First-principles data

[r²SCAN+rVV10] hydrogen-terminated Si(001)-2×1 surface, reaction GeH2(g) + H* → GeH3* (insertion in a surface bond) at a surface Ge atom next to Si, 2.36 nm² simulation cell: d(Ge–Ge) at the TS (bond formed) = 2.77 angstrom, d(Ge–H) at the TS (bond formed) = 1.57 angstrom, R(Ge-H) in the transition-state geometry, bond broken = 2.14 angstrom, lower limit of the transition-state imaginary frequency = 479 1/cm
[B2GP-PLYP-D3(BJ)//ωB97X-D3(BJ)] reaction HfF(NH2)(g) + e⁻ → Hf(NH2)(g) + F⁻(g) (remark: not checked against measurements; the spin-orbit correction may lower a closed shell slightly too much): thermochemical threshold at 0 K = 3.53 eV
[DD-r²SCAN] α-quartz SiO2 in No. 154, silicon-site iridium (Ir_Si), N↑ − N↓ equivalent to 3 μB at q = 0 and 2 μB at q = -1, higher-lying local minimum at q = -1: generalized coordinate change ΔQ, charge states 0/-1 = 3.13 amu^½ Å, max. atomic displacement, 0/-1 = 0.35 angstrom
[LAK on r²SCAN geometries] amorphous 1:3:2 indium-gallium-zinc oxide, H on metal at an O vacancy holding one H (charge -1; with two electrons trapped on metals) (remark: such values missed their lab check, which had only other elements; a learned potential made the glass; some sites may ionize in a larger cell; some sites aren't minima in HSE06; some sites include a lasting rearrangement of the glass; most sites are probably less stable than at charge +1): ²H nuclear quadrupole coupling constant C_Q (mean absolute value, 17 sites) = 0.065 MHz, smallest ²H NMR quadrupolar coupling magnitude C_Q in a set of 17 sites = 0.038 MHz, maximum magnitude of the ²H quadrupolar coupling constant C_Q over 17 sites = 0.090 MHz, ²H NQCC (C_Q) magnitude scatter (1σ, N = 17 sites) = 0.016 MHz, size of the quadrupole coupling C_Q of ²H (mean over the 5 sites where it's bonded to 1 Ga) = 0.079 MHz, size of the quadrupole coupling C_Q of ²H (mean over the 3 sites where it's bonded to 1 Ga and 1 Zn) = 0.059 MHz
[RPBE//r²SCAN+rVV10] β-ZrF4 (-111) surface, reaction Zr(C2H5)* + 3 F* → Zr vacancy + ZrF3(C2H5)(g) at a top Zr atom (originally bonded to 6 F), in-plane supercell area: 1.80 nm2 (remark: not checked against measurements): etch product desorption energy = 0.31 eV
[transition-state theory on r²SCAN-D4//PBE0-D3(BJ)] the gas-phase reaction GeH3(NEtMe) → GeH3(NHMe) + C2H4 (remark: not checked against measurements): log10 of the high-pressure-limit rate constant in s⁻¹ at 200 °C = -15.3, log10 of the high-pressure-limit rate constant in s⁻¹ at 300 °C = -10.3, log10 of the high-pressure-limit rate constant in s⁻¹ at 400 °C = -6.8
[GGA-PBEsol] TaC in Fm-3m, randomly placed Ta vacancies, 5.8 per 100 lattice sites, or 12% of the Ta sites (remark: some light atoms bonded to each other): volumetric mass density = 13.2 g/cm³, volume change relative to the perfect crystal with the same number of lattice sites (uncertainty at least 0.5 percentage points) = -1.1 %
[r²SCAN+SOC + Boltzmann transport with a constant relaxation time] parkerite-type Ni3Bi2Se2, r²SCAN geometry, cell setting with c < b < a (remark: the same calculation in r2SCAN missed its lab check on Hall coefficients for a constant mean free path): 295 K ordinary Hall coeff. (low field, avg. over directions, − for electrons, + for holes) = -0.317 ×10⁻¹⁰ m³/C
[rev-vdW-DF2//r²SCAN+rVV10] (0001) surface of wurtzite CoO bearing 5.7 bridging OH groups per square nanometre, representing cobalt native oxide, reaction O-H* + HfCp(OMe)3 → O-Hf(OMe)3* + CpH (HfCp(OMe)3 = (cyclopentadienyl)trimethoxohafnium), 1.40 nm² periodic slab model (remark: r2SCAN+rVV10 missed its lab check on barriers; includes a rearrangement of the surface; other bonds change too; this method nearly closes the oxide's gap): barrier height measured from the adsorbed state = 0.76 eV
[PBEsol on HSE06 geometries] Si, substitutional aluminum impurity neighboring a substitutional platinum impurity (Al_Si–Pt_Si), charge 0, spin 1/2, about C1 symmetry, nucleus: Si with 4 Si at 2.34 to 2.35 Å, 6.12 Å from the atom with the most spin, mean of 2 alike: Voronoi spin population of the atom = 0.034 electrons
[transition-state theory on optB88-vdW//r²SCAN+rVV10] Ru(0001) (clean surface), reaction RuO4 → RuO3* + O* at a full inhibitor layer of butyl(dimethylamino)dimethylsilane (bound by SiMe2(nBu)(NMe2) → SiC8H20N* + ½ H2; 1.9 per nm²), less one molecule per cell,, 1.57 nm² surface unit cell, gas-phase pressure of 10 Pa (remark: not checked against measurements; an unconfirmed saddle; its electronic state is in doubt; with estimated vibrations): log10 of the back-reaction rate constant in s⁻¹ at 250 °C = 11.2
[RPBE//rev-vdW-DF2] MoO2Cl2 adsorbed on CH3-precovered Mo(110) with 7.1 CH3 per nm², periodic surface cell of 1.12 square nanometres (remark: the same calculation in rev-vdW-DF2 missed its lab check on clean surfaces; it may split as it lands): ΔE_ads relative to the clean surface (positive = weaker adsorption) = 2.76 eV
[rev-vdW-DF2//r²SCAN+rVV10] initially bare AlN(10-10) after substitution of 1.1 N per nm², each by 3 F, reaction N(surface) + 3/2 F2(g) → 3 F(surface) + 1/2 N2(g), in-plane supercell area: 0.93 nm2 (remark: not checked against measurements): mean energy of reaction for building up this coverage from zero = -13.82 eV
[r²SCAN+rVV10//rev-vdW-DF2] adsorbed CH on the (0001) surface of cobalt, periodic surface cell of 0.85 square nanometres (remark: not checked against measurements): integral formation energy per adsorbate at 1.2 nm⁻², CH4(g)/H2(g) references = 1.47 eV, integral formation energy per adsorbate at 18.8 nm⁻², CH4(g)/H2(g) references = 1.71 eV
[r²SCAN] a Si dangling bond (backed by two C and one N) near the interface of nitrided SiO2 on 4H-SiC(11-20), 0.6 Å into the 4H-SiC from interface 1, total charge +1, reaction: Si-H + H in a bond of the channel → bare Si + H2 (remark: one path at one site in one model; the bonds that change differ from those named; the same calculation in HSE06 missed its lab check): energy of the initial state relative to the neutral dangling bond alone, H2 in the gas and a hole at the valence edge of 4H-SiC = -0.90 eV, energy of the transition state relative to the neutral dangling bond alone, H2 in the gas and a hole at the valence edge of 4H-SiC = -0.12 eV, energy of the final state relative to the neutral dangling bond alone, H2 in the gas and a hole at the valence edge of 4H-SiC = -1.10 eV
[r²SCAN] an extra Ni atom in organosilicate glass (SiCOH) with two methyl groups to three Si, charge 0, mean over cells (remark: not checked against measurements; the glass is a bond-switching model; a saddle is unconfirmed): barrier for 10 Å migration out of its deepest site = 1.44 eV